Computed values

Calculations on KInS2 (C2/c) with r2SCAN+rVV10 yield a shortest In–S bond length of 2.45 angstrom and a shortest K–S bond length of 3.15 angstrom.